Simulation summary

Compound & System & Theory & Remark & Activation barrier relative to the adsorbed state [eV] & Energy of the transition state above the separated reactants [eV] & Reverse activation energy [eV] & Effective energy barrier (largest climb from any state to any later state on the path) [eV] \\
\hline
otherwise H-terminated Ge(001)-(2×1) & reaction Si2H6(g) → Si2H5* + H* (dissociative adsorption; Si2H5 goes to the Ge atom and H to the Sn atom) at the two atoms of one dimer (bare Ge and bare Sn), 2.56 nm² supercell & HSE06-D3(BJ)//r2SCAN+rVV10 & r2SCAN+rVV10 missed its lab check on barriers; a lower path may exist & 0.88 & 0.26 & 1.80 & 0.88 \\